formula, symmetry, case, method, result
Ca₂Ir₂Al₃, "C2/m, no. 12", "Ca_Al⁰ center (next to 2 Al and 4 Ir), 28-atom supercell", GGA-PBEsol, "near-Fermi-level density of states (DOS, window half-width ≈ 0.4 eV) 0.487 states/eV per atom"
TiCo15Al16, Fm-3m, -, GGA-PBEsol, "near-Fermi-level density of states (DOS, window half-width ≈ 0.4 eV) 0.582 states/eV per atom; spin polarization near the Fermi level 13.47 %; largest atomic spin magnetic moment 0.373 μB"